{"compound": "ZnInGaSeS3", "space_group": "No. 1", "method": "r2SCAN shifted to the HSE06 gap", "n(589 nm) at 33° from the a axis": 2.51, "refractive index at 589 nm at 44° to the c axis": 2.51, "refractive index n at 37° from [010] (λ = 589 nm)": 2.54}
{"compound": "Mn2Ti3Sb(PO4)6", "space_group": "No. 146", "method": "r2SCAN+U shifted to the HSE06 gap", "index of refraction at 589 nm for light polarized perpendicular to the c-axis": 1.82, "n (E ∥ c, λ = 589 nm)": 1.98}
{"compound": "C18H12F4MnN2O6", "space_group": "No. 2", "method": "r2SCAN+rVV10 shifted to the HSE06 gap", "n(589 nm) at 22° from the a axis": 1.57, "refractive index at 589 nm at 32° to the c axis": 1.85, "refractive index n at 29° from [010] (λ = 589 nm)": 1.89}
{"compound": "C5H8LiNO4", "space_group": "No. 19", "method": "r2SCAN+rVV10 shifted to the HSE06 gap", "refractive index along the a axis at 589 nm": 1.58, "real part of the refractive index for E ∥ b at 589 nm": 1.65, "n (E ∥ c, λ = 589 nm)": 1.60}
{"compound": "Bi2Cu2O2SeS", "space_group": "No. 99", "method": "r2SCAN shifted to the HSE06 gap", "index of refraction at 589 nm for light polarized perpendicular to the c-axis": 3.78, "n (E ∥ c, λ = 589 nm)": 3.76}
{"compound": "C16H13BrO2", "space_group": "No. 4", "method": "r2SCAN+rVV10 shifted to the HSE06 gap", "n(589 nm) at 42° from the a axis": 1.67, "real part of the refractive index for E ∥ b at 589 nm": 1.85, "refractive index at 589 nm at 23° to the c axis": 2.41}
{"compound": "germanium monosulfide", "space_group": "No. 70", "measured": "GeS (Pnma): refractive index 3.267 (at 589 nm), refractive index 3.48 (at 589 nm)", "method": "r2SCAN shifted to the HSE06 gap", "refractive index along the a axis at 589 nm": 3.81, "real part of the refractive index for E ∥ b at 589 nm": 3.84, "n (E ∥ c, λ = 589 nm)": 6.04}
{"compound": "K2MgZr2Se6", "space_group": "No. 12", "method": "r2SCAN+rVV10 shifted to the HSE06 gap", "refractive index n for 589 nm light polarised normal to (001)": 2.54, "refractive index along the a axis at 589 nm": 3.13, "real part of the refractive index for E ∥ b at 589 nm": 3.16}
{"compound": "rubidium disulfide", "space_group": "No. 71", "method": "r2SCAN+rVV10 shifted to the HSE06 gap", "refractive index along the a axis at 589 nm": 1.72, "real part of the refractive index for E ∥ b at 589 nm": 1.93, "n (E ∥ c, λ = 589 nm)": 1.70}
{"compound": "Sr3Mn2O6", "space_group": "No. 167", "method": "r2SCAN+U shifted to the HSE06 gap", "index of refraction at 589 nm for light polarized perpendicular to the c-axis": 2.09, "n (E ∥ c, λ = 589 nm)": 2.23}
{"compound": "K2CdBe2S4", "space_group": "C2/m", "method": "r2SCAN shifted to the HSE06 gap", "refractive index at 589 nm at 36° to the c axis": 2.11, "real part of the refractive index for E ∥ b at 589 nm": 2.20, "n(589 nm) at 16° from the a axis": 2.22}
{"compound": "GeOSe", "space_group": "No. 9", "method": "r2SCAN shifted to the HSE06 gap", "refractive index at 589 nm at 3° to the c axis": 2.01, "real part of the refractive index for E ∥ b at 589 nm": 2.36, "principal refractive index at 589 nm (axis close to the bc-plane normal)": 2.41}
{"compound": "ZnNiO(AsO4)", "space_group": "No. 62", "method": "r2SCAN+U shifted to the HSE06 gap", "refractive index along the a axis at 589 nm": 2.17, "real part of the refractive index for E ∥ b at 589 nm": 2.60, "n (E ∥ c, λ = 589 nm)": 2.31}
{"compound": "Cs2SrMnBr6", "space_group": "No. 164", "method": "r2SCAN+U+rVV10 shifted to the HSE06 gap", "index of refraction at 589 nm for light polarized perpendicular to the c-axis": 1.78, "n (E ∥ c, λ = 589 nm)": 1.80}
{"compound": "Na2AlVF7", "space_group": "No. 74", "method": "r2SCAN+U shifted to the HSE06 gap", "refractive index along the a axis at 589 nm": 1.43, "real part of the refractive index for E ∥ b at 589 nm": 1.41, "n (E ∥ c, λ = 589 nm)": 1.41}
{"compound": "Tl3Tm2ScTe6", "space_group": "No. 12", "method": "r2SCAN+rVV10 shifted to the HSE06 gap", "real part of the refractive index for E ∥ b at 589 nm": 3.57, "n(589 nm) at 4° from the a axis": 3.58, "principal refractive index at 589 nm (axis nearly normal to the ab plane)": 3.63}
{"compound": "Y2Mo2O7", "space_group": "I41/a", "method": "r2SCAN+U shifted to the HSE06 gap", "index of refraction at 589 nm for light polarized perpendicular to the c-axis": 2.28, "n (E ∥ c, λ = 589 nm)": 2.25}
{"compound": "C24H16Cl2CuN2O4", "space_group": "No. 2", "method": "r2SCAN+rVV10 shifted to the HSE06 gap", "n(589 nm) at 40° from the a axis": 1.69, "refractive index n at 10° from [010] (λ = 589 nm)": 1.79, "refractive index at 589 nm at 47° to the c axis": 1.99}
{"compound": "BaV2(P2O7)2", "space_group": "C2/c", "method": "r2SCAN+U shifted to the HSE06 gap", "n(589 nm) at 39° from the a axis": 1.70, "real part of the refractive index for E ∥ b at 589 nm": 1.72, "refractive index at 589 nm at 26° to the c axis": 1.74}
{"compound": "Rb3PbHg2F9", "space_group": "No. 164", "method": "r2SCAN shifted to the HSE06 gap", "index of refraction at 589 nm for light polarized perpendicular to the c-axis": 1.69, "n (E ∥ c, λ = 589 nm)": 1.72}
{"compound": "Au2SiS3", "space_group": "Pnnm", "method": "r2SCAN+rVV10 shifted to the HSE06 gap", "refractive index along the a axis at 589 nm": 2.79, "real part of the refractive index for E ∥ b at 589 nm": 2.73, "n (E ∥ c, λ = 589 nm)": 2.64}
{"compound": "La2GeTe", "space_group": "No. 160", "method": "r2SCAN+rVV10 shifted to the HSE06 gap", "index of refraction at 589 nm for light polarized perpendicular to the c-axis": 3.58, "n (E ∥ c, λ = 589 nm)": 3.41}
{"compound": "Ba3In2O6", "space_group": "I4/mmm", "method": "r2SCAN shifted to the HSE06 gap", "index of refraction at 589 nm for light polarized perpendicular to the c-axis": 2.09, "n (E ∥ c, λ = 589 nm)": 2.04}
{"compound": "RbYFeBr6", "space_group": "No. 5", "method": "r2SCAN+U+rVV10 shifted to the HSE06 gap", "refractive index at 589 nm at 15° to the c axis": 1.80, "real part of the refractive index for E ∥ b at 589 nm": 1.83, "n(589 nm) at 16° from the a axis": 1.83}
{"compound": "NpOCl4", "space_group": "No. 87", "method": "r2SCAN+rVV10 shifted to the HSE06 gap", "index of refraction at 589 nm for light polarized perpendicular to the c-axis": 2.46, "n (E ∥ c, λ = 589 nm)": 2.19}
{"compound": "Cs2ReI4Br2", "space_group": "C2/m", "method": "r2SCAN+rVV10 shifted to the HSE06 gap", "n(589 nm) at 27° from the a axis": 2.24, "refractive index at 589 nm at 42° to the c axis": 2.40, "real part of the refractive index for E ∥ b at 589 nm": 2.53}
{"compound": "Er(OH)2Br", "space_group": "P21/m", "method": "r2SCAN+rVV10 shifted to the HSE06 gap", "principal refractive index at 589 nm (axis close to the bc-plane normal)": 1.86, "real part of the refractive index for E ∥ b at 589 nm": 1.93, "refractive index at 589 nm at 5° to the c axis": 1.96}
{"compound": "calcium dodecahydro-closo-dodecaborate", "space_group": "No. 15", "method": "r2SCAN shifted to the HSE06 gap", "principal refractive index at 589 nm (axis nearly normal to the ab plane)": 1.84, "real part of the refractive index for E ∥ b at 589 nm": 1.87, "n(589 nm) at 3° from the a axis": 1.87}
{"compound": "Li2U4W4O25", "space_group": "No. 15", "method": "r2SCAN shifted to the HSE06 gap + SOC", "refractive index at 589 nm at 8° to the c axis": 2.06, "principal refractive index at 589 nm (axis close to the bc-plane normal)": 2.09, "real part of the refractive index for E ∥ b at 589 nm": 2.14}
{"compound": "PbSe", "space_group": "P63/mmc", "measured": "PbSe (Fm-3m): refractive index 4.74 (at 10420 nm), refractive index 4.59 (at 3000 nm, 298 K, reflection coefficient)", "method": "r2SCAN+rVV10 shifted to the HSE06 gap", "index of refraction at 589 nm for light polarized perpendicular to the c-axis": 4.68, "n (E ∥ c, λ = 589 nm)": 6.38}
{"compound": "Tl2MnF5", "space_group": "No. 123", "method": "r2SCAN+U shifted to the HSE06 gap", "index of refraction at 589 nm for light polarized perpendicular to the c-axis": 1.72, "n (E ∥ c, λ = 589 nm)": 1.68}
{"compound": "CsYCr2O8", "space_group": "No. 164", "method": "r2SCAN shifted to the HSE06 gap", "index of refraction at 589 nm for light polarized perpendicular to the c-axis": 1.92, "n (E ∥ c, λ = 589 nm)": 1.94}